{"compound": "GeSi11", "space_group": "R3", "system": "N_Ge, 1 in 4", "method": "r²SCAN", "lattice constant a [Å]": 6.592, "lattice constant c [Å]": 18.89, "mean distance from the doped site to its 4 nearest neighbours [Å]": 2.009, "change in volume per atom [%]": -2.923}